Task: estimate the r²SCAN+rVV10 shifted to the HSE06 gap result for monoclinic C3H10I3NO3Pb (C2, monoclinic).
Answer: n(0) 2.04, optical permittivity ε_opt 4.18, refractive index at 589 nm 2.19, long-wavelength Δn 0.145, optical anisotropy Δn (589 nm) 0.300 and reciprocal dispersive power 6.9